Crystal, Symmetry, Case, Functional, N(E) within ~0.2 eV of EF [states/eV per atom]
HgSeSn2Te2, I4/mmm, constrained to the Pb2HgSeTe2 lattice, GAM, 0.088
IrNiGe2Si2, R-3m, -, HSE06, 0.204